First-principles data

## WIr5 (space group Amm2), -1.2% biaxial strain in the (100) plane
r2SCAN results
unit-cell edge length a: 4.435 angstrom
b lattice parameter: 2.725 angstrom
c-axis lattice parameter: 14.18 angstrom
calculated density: 22.20 g/cm3
mean nearest-neighbour distance: 2.705 angstrom
distance from tungsten to the closest atom in its first coordination shell: 2.688 angstrom

## cubic perovskite potassium metaniobate
HSE06 results
unit-cell edge length a: 3.980 angstrom
calculated density: 4.741 g/cm3
mean nearest-neighbour distance: 2.155 angstrom
distance from oxygen to the closest atom in its first coordination shell: 1.990 angstrom
longest O–X distance (X = first-shell neighbor): 1.990 angstrom
measured: a = 4.023 Å (cubic), density 4.634 g/cm³ (cubic perovskite, calculated from crystal structure)

## monoclinic AsS2 (space group C2/m)
rev-vdW-DF2 results
unit-cell edge length a: 13.27 angstrom
b lattice parameter: 3.719 angstrom
c-axis lattice parameter: 5.312 angstrom
calculated density: 3.729 g/cm3
mean nearest-neighbour distance: 2.203 angstrom
β angle of the conventional unit cell: 109.2 °

## trigonal GaPbIO6 (space group P312)
r2SCAN results
unit-cell edge length a: 5.157 angstrom
c-axis lattice parameter: 5.430 angstrom
calculated density: 6.636 g/cm3
mean nearest-neighbour distance: 1.973 angstrom